Simulation summary

Mn2Pt5Zn, thin (100)-oriented layer, about 8 Å thick ({110} on the underlying cubic axes), with Fe for the outermost Mn by r²SCAN → net magnetization 1.14 μB per atom
La5RuSe4 in I4/m, No. 87, (100) surface plane, 9.5 Å film by GGA-PBEsol → work function φ 2.50 eV
Zn3TeSe2 in I2_12_12_1, No. 24 by DFT-LDA → CBM effective mass 0.07 mₑ
antifluorite lithium oxide, Ag substitutional on Li, 1 in 32 by HSE → calculated width of the largest electronic gap close to EF 5.432 eV, calculated energy separation between the highest filled and lowest empty states 5.432 eV [lab value: undoped Li2O (Fm-3m): band gap 8.0 eV (single crystal)]